According to Boltzmann equation in PET-MAD, on a structure that the potential relaxed and DFT didn't, Ru2SbY [Fm-3m, #225] (temperature: 300) (remark: without scattering by electrons) has a mean lattice thermal conductivity at 300 K by the Boltzmann equation in a learned potential of 12.36 W/(m K), a lattice thermal conductivity in its best direction at 300 K by the Boltzmann equation in a learned potential of 12.36 W/(m K), a lattice thermal conductivity in its worst direction at 300 K by the Boltzmann equation in a learned potential of 12.36 W/(m K), a ratio of the best direction's lattice thermal conductivity to the worst's at 300 K by the Boltzmann equation in a learned potential of 1.00, a mean lattice thermal conductivity with one isotope of each element at 300 K by the Boltzmann equation in a learned potential of 13.83 W/(m K) and a lattice thermal conductivity along a at 300 K by the Boltzmann equation in a learned potential of 12.36 W/(m K).
According to Boltzmann equation in PET-MAD, on a structure that the potential relaxed and DFT didn't, K2BaBeI4Br2 [Cmc21] (temperature: 300) has a mean lattice thermal conductivity at 300 K by the Boltzmann equation in a learned potential of 0.35 W/(m K), a lattice thermal conductivity in its best direction at 300 K by the Boltzmann equation in a learned potential of 0.44 W/(m K), a lattice thermal conductivity in its worst direction at 300 K by the Boltzmann equation in a learned potential of 0.28 W/(m K), a ratio of the best direction's lattice thermal conductivity to the worst's at 300 K by the Boltzmann equation in a learned potential of 1.55, a mean lattice thermal conductivity with one isotope of each element at 300 K by the Boltzmann equation in a learned potential of 0.35 W/(m K) and a mean width of the phonons, as a share of their frequency, at 300 K by the Boltzmann equation in a learned potential of 5.36 %.
According to Boltzmann equation in PET-OMat, on a structure that the potential relaxed and DFT didn't, MnN3SnZn [C222, #21] (temperature: 300) (remark: without scattering by spins) has a mean lattice thermal conductivity at 300 K by the Boltzmann equation in a learned potential of 14.92 W/(m K), a lattice thermal conductivity in its best direction at 300 K by the Boltzmann equation in a learned potential of 16.73 W/(m K), a lattice thermal conductivity in its worst direction at 300 K by the Boltzmann equation in a learned potential of 12.36 W/(m K), a ratio of the best direction's lattice thermal conductivity to the worst's at 300 K by the Boltzmann equation in a learned potential of 1.35, a mean lattice thermal conductivity with one isotope of each element at 300 K by the Boltzmann equation in a learned potential of 15.58 W/(m K) and a lattice thermal conductivity along a at 300 K by the Boltzmann equation in a learned potential of 16.73 W/(m K).
According to Boltzmann equation in PET-MAD, on a structure that the potential relaxed and DFT didn't, BaCu2O4 [Fmmm] (temperature: 300) has a mean lattice thermal conductivity at 300 K by the Boltzmann equation in a learned potential of 11.57 W/(m K), a lattice thermal conductivity in its best direction at 300 K by the Boltzmann equation in a learned potential of 26.13 W/(m K), a lattice thermal conductivity in its worst direction at 300 K by the Boltzmann equation in a learned potential of 3.80 W/(m K), a ratio of the best direction's lattice thermal conductivity to the worst's at 300 K by the Boltzmann equation in a learned potential of 6.88, a mean lattice thermal conductivity with one isotope of each element at 300 K by the Boltzmann equation in a learned potential of 11.73 W/(m K) and a mean width of the phonons, as a share of their frequency, at 300 K by the Boltzmann equation in a learned potential of 1.60 %.
At the Boltzmann equation in PET-MAD, on a structure that the potential relaxed and DFT didn't level, ordered Sn0.5Ge0.5O2 [Cmmm, #65] (temperature: 300) shows a mean lattice thermal conductivity at 300 K by the Boltzmann equation in a learned potential of 32.12 W/(m K), a lattice thermal conductivity in its best direction at 300 K by the Boltzmann equation in a learned potential of 38.08 W/(m K), a lattice thermal conductivity in its worst direction at 300 K by the Boltzmann equation in a learned potential of 24.80 W/(m K), a ratio of the best direction's lattice thermal conductivity to the worst's at 300 K by the Boltzmann equation in a learned potential of 1.54, a mean lattice thermal conductivity with one isotope of each element at 300 K by the Boltzmann equation in a learned potential of 33.45 W/(m K) and a mean width of the phonons, as a share of their frequency, at 300 K by the Boltzmann equation in a learned potential of 1.06 %.
According to Boltzmann equation in PET-MAD, on a structure that the potential relaxed and DFT didn't, ordered MgSe0.2S0.8 [I-4, #82] (temperature: 300) has a mean lattice thermal conductivity at 300 K by the Boltzmann equation in a learned potential of 16.47 W/(m K), a lattice thermal conductivity in its best direction at 300 K by the Boltzmann equation in a learned potential of 16.75 W/(m K), a lattice thermal conductivity in its worst direction at 300 K by the Boltzmann equation in a learned potential of 15.93 W/(m K), a ratio of the best direction's lattice thermal conductivity to the worst's at 300 K by the Boltzmann equation in a learned potential of 1.05, a mean lattice thermal conductivity with one isotope of each element at 300 K by the Boltzmann equation in a learned potential of 17.32 W/(m K) and a mean width of the phonons, as a share of their frequency, at 300 K by the Boltzmann equation in a learned potential of 0.62 %.
At the Boltzmann equation in PET-MAD, on a structure that the potential relaxed and DFT didn't level, AlB2LaO6 [R-3, #148] (temperature: 300) shows a mean lattice thermal conductivity at 300 K by the Boltzmann equation in a learned potential of 2.97 W/(m K), a lattice thermal conductivity in its best direction at 300 K by the Boltzmann equation in a learned potential of 3.33 W/(m K), a lattice thermal conductivity in its worst direction at 300 K by the Boltzmann equation in a learned potential of 2.26 W/(m K), a ratio of the best direction's lattice thermal conductivity to the worst's at 300 K by the Boltzmann equation in a learned potential of 1.47, a mean lattice thermal conductivity with one isotope of each element at 300 K by the Boltzmann equation in a learned potential of 3.01 W/(m K) and a mean width of the phonons, as a share of their frequency, at 300 K by the Boltzmann equation in a learned potential of 4.46 %.
At the Boltzmann equation in PET-MAD, on a structure that the potential relaxed and DFT didn't level, rock-salt magnesium sulfide (temperature: 300, grain: 20) shows a mean lattice thermal conductivity at 300 K by the Boltzmann equation in a learned potential of 18.01 W/(m K), a lattice thermal conductivity in its best direction at 300 K by the Boltzmann equation in a learned potential of 18.01 W/(m K), a lattice thermal conductivity in its worst direction at 300 K by the Boltzmann equation in a learned potential of 18.01 W/(m K), a ratio of the best direction's lattice thermal conductivity to the worst's at 300 K by the Boltzmann equation in a learned potential of 1.00, a mean lattice thermal conductivity with one isotope of each element at 300 K by the Boltzmann equation in a learned potential of 18.98 W/(m K) and a mean width of the phonons, as a share of their frequency, at 300 K by the Boltzmann equation in a learned potential of 1.30 %.
According to Boltzmann equation in PET-MAD, on a structure that the potential relaxed and DFT didn't, KNaNbO4Ta [P3m1, #156] (temperature: 300) has a mean lattice thermal conductivity at 300 K by the Boltzmann equation in a learned potential of 23.74 W/(m K), a lattice thermal conductivity in its best direction at 300 K by the Boltzmann equation in a learned potential of 33.40 W/(m K), a lattice thermal conductivity in its worst direction at 300 K by the Boltzmann equation in a learned potential of 4.41 W/(m K), a ratio of the best direction's lattice thermal conductivity to the worst's at 300 K by the Boltzmann equation in a learned potential of 7.57, a mean lattice thermal conductivity with one isotope of each element at 300 K by the Boltzmann equation in a learned potential of 24.04 W/(m K) and a mean width of the phonons, as a share of their frequency, at 300 K by the Boltzmann equation in a learned potential of 0.83 %.
According to Boltzmann equation in PET-MAD, on a structure that the potential relaxed and DFT didn't, BeLiP [P4/nmm, #129] (temperature: 300) has a mean lattice thermal conductivity at 300 K by the Boltzmann equation in a learned potential of 7.08 W/(m K), a lattice thermal conductivity in its best direction at 300 K by the Boltzmann equation in a learned potential of 8.41 W/(m K), a lattice thermal conductivity in its worst direction at 300 K by the Boltzmann equation in a learned potential of 4.43 W/(m K), a ratio of the best direction's lattice thermal conductivity to the worst's at 300 K by the Boltzmann equation in a learned potential of 1.90, a mean lattice thermal conductivity with one isotope of each element at 300 K by the Boltzmann equation in a learned potential of 7.16 W/(m K) and a mean width of the phonons, as a share of their frequency, at 300 K by the Boltzmann equation in a learned potential of 2.50 %.
At the Boltzmann equation in PET-MAD, on a structure that the potential relaxed and DFT didn't level, Ag3Au3Ta2Te8 [R3m, #160] (temperature: 300) shows a mean lattice thermal conductivity at 300 K by the Boltzmann equation in a learned potential of 0.66 W/(m K), a lattice thermal conductivity in its best direction at 300 K by the Boltzmann equation in a learned potential of 0.69 W/(m K), a lattice thermal conductivity in its worst direction at 300 K by the Boltzmann equation in a learned potential of 0.65 W/(m K), a ratio of the best direction's lattice thermal conductivity to the worst's at 300 K by the Boltzmann equation in a learned potential of 1.06, a mean lattice thermal conductivity with one isotope of each element at 300 K by the Boltzmann equation in a learned potential of 0.66 W/(m K) and a mean width of the phonons, as a share of their frequency, at 300 K by the Boltzmann equation in a learned potential of 4.43 %.
According to Boltzmann equation in PET-MAD, on a structure that the potential relaxed and DFT didn't, Cd2CsSbTe [Pnma, #62] (temperature: 300) has a mean lattice thermal conductivity at 300 K by the Boltzmann equation in a learned potential of 0.76 W/(m K), a lattice thermal conductivity in its best direction at 300 K by the Boltzmann equation in a learned potential of 0.89 W/(m K), a lattice thermal conductivity in its worst direction at 300 K by the Boltzmann equation in a learned potential of 0.64 W/(m K), a ratio of the best direction's lattice thermal conductivity to the worst's at 300 K by the Boltzmann equation in a learned potential of 1.39, a mean lattice thermal conductivity with one isotope of each element at 300 K by the Boltzmann equation in a learned potential of 0.76 W/(m K) and a mean width of the phonons, as a share of their frequency, at 300 K by the Boltzmann equation in a learned potential of 3.63 %.